Formula & Symmetry & System & Functional & Result \\
\hline
CaYNi2As2 & P63/mmc & neutral Y vacancy, 36-atom cell & r2SCAN & average outward relaxation of the first-neighbor shell around the defect -0.008 Å; largest host-atom relaxation distance 0.055 Å \\
monoclinic KCrC$_4$H$_4$O$_{10}$ & C2/m & neutral H vacancy, 40-atom cell & PBEsol & average outward relaxation of the first-neighbor shell around the defect 0.118 Å; largest host-atom relaxation distance 0.178 Å \\
hexagonal Sc$_3$RhPd$_2$Ga$_3$ & P$\bar{6}$2m & neutral Pd vacancy, 27-atom cell & r2SCAN & average outward relaxation of the first-neighbor shell around the defect 0.026 Å; largest host-atom relaxation distance 0.340 Å \\
cubic potassium copper fluoride & Pm$\bar{3}$m & neutral Cu vacancy, 40-atom cell & r2SCAN & average outward relaxation of the first-neighbor shell around the defect 0.196 Å; largest host-atom relaxation distance 0.196 Å \\
La3AlO & Pm-3m & neutral La vacancy, 40-atom cell & r2SCAN & average outward relaxation of the first-neighbor shell around the defect -0.001 Å; largest host-atom relaxation distance 0.145 Å \\
tetragonal BaSrMg$_2$Si$_2$ & P4mm & neutral Si vacancy (site 2 of 2), 24-atom cell & r2SCAN & average outward relaxation of the first-neighbor shell around the defect 0.054 Å; largest host-atom relaxation distance 0.158 Å \\
triclinic Pt$_5$Cu$_4$ & P1 & neutral Pt vacancy (site 2 of 5), 36-atom cell & r2SCAN & average outward relaxation of the first-neighbor shell around the defect -0.054 Å; largest host-atom relaxation distance 0.117 Å \\
BaPd6Si4 & P-6m2 & neutral Si-on-Pd antisite (11-fold site), 33-atom cell & r2SCAN & average outward relaxation of the first-neighbor shell around the defect 0.024 Å; largest host-atom relaxation distance 0.057 Å \\
monoclinic Pb$_4$SnS$_4$Se & Cm & neutral S vacancy (site 1 of 4), 30-atom cell & r2SCAN & average outward relaxation of the first-neighbor shell around the defect -0.082 Å; largest host-atom relaxation distance 0.237 Å \\
trigonal Li$_2$HfBr$_6$ & P$\bar{3}$1m & neutral Li vacancy, 27-atom cell & rev-vdW-DF2 & average outward relaxation of the first-neighbor shell around the defect 0.026 Å; largest host-atom relaxation distance 0.039 Å \\
triclinic InGa$_6$AlP$_8$ & P1 & neutral Ga vacancy (site 2 of 6), 32-atom cell & r2SCAN & average outward relaxation of the first-neighbor shell around the defect 0.026 Å; largest host-atom relaxation distance 0.599 Å \\
hexagonal LaZrNi$_8$B$_2$ & P6/mmm & neutral La-on-Ni antisite defect (6-fold site), 36-atom cell & r2SCAN & average outward relaxation of the first-neighbor shell around the defect 0.116 Å; largest host-atom relaxation distance 0.229 Å \\
trigonal TaW$_3$S$_7$Te & P3m1 & neutral S vacancy (site 7 of 7), 36-atom cell & r²SCAN+D3(BJ) & average outward relaxation of the first-neighbor shell around the defect 0.194 Å; largest host-atom relaxation distance 0.462 Å \\
tetragonal TaNbRu$_5$Co & P4/mmm & neutral Ru vacancy (next to 4 Nb and 8 Ru), 32-atom cell & r2SCAN & average outward relaxation of the first-neighbor shell around the defect -0.021 Å; largest host-atom relaxation distance 0.042 Å \\
Ba5Pt2In & Fmmm & neutral In vacancy, 32-atom cell & r2SCAN & average outward relaxation of the first-neighbor shell around the defect 0.067 Å; largest host-atom relaxation distance 0.179 Å \\
trigonal Ag$_8$CuIn$_3$ & P3m1 & neutral Ag-on-Cu antisite defect, 48-atom cell & r2SCAN & average outward relaxation of the first-neighbor shell around the defect 0.040 Å \\
monoclinic In$_3$Al$_5$N$_8$ & Cm & neutral In vacancy (site 3 of 3), 48-atom cell & r2SCAN & average outward relaxation of the first-neighbor shell around the defect 0.016 Å; largest host-atom relaxation distance 0.122 Å \\
trigonal Sn$_3$Ge$_3$Se$_5$Te & P3m1 & neutral Sn vacancy (site 1 of 3), 36-atom cell & PBEsol & average outward relaxation of the first-neighbor shell around the defect 0.053 Å; largest host-atom relaxation distance 0.144 Å \\
Fr2NiCl6 & Fm-3m & neutral Cl-on-Ni antisite, 36-atom cell & r2SCAN & average outward relaxation of the first-neighbor shell around the defect 0.210 Å; largest host-atom relaxation distance 0.210 Å \\
SrAgGe3 & I4mm & neutral Ag vacancy, 25-atom cell & r2SCAN & average outward relaxation of the first-neighbor shell around the defect -0.242 Å; largest host-atom relaxation distance 0.290 Å \\
Mg2Ir5AlB2 & P4/mbm & neutral Mg-on-Al antisite, 40-atom cell & r2SCAN & average outward relaxation of the first-neighbor shell around the defect 0.036 Å; largest host-atom relaxation distance 0.039 Å \\
monoclinic Ca$_3$Au$_2$Ga$_7$ & C2/m & neutral Ga-on-Au antisite defect, 36-atom cell & r2SCAN & average outward relaxation of the first-neighbor shell around the defect 0.022 Å; largest host-atom relaxation distance 0.114 Å \\
cubic Ca$_2$AgIn & Fm$\bar{3}$m & neutral In-on-Ag antisite defect, 32-atom cell & r2SCAN & average outward relaxation of the first-neighbor shell around the defect 0.055 Å; largest host-atom relaxation distance 0.055 Å \\
Ga3P2As & C222 & neutral Ga-on-P antisite (site 3 of 3), 24-atom cell & r2SCAN & average outward relaxation of the first-neighbor shell around the defect 0.069 Å; largest host-atom relaxation distance 0.105 Å \\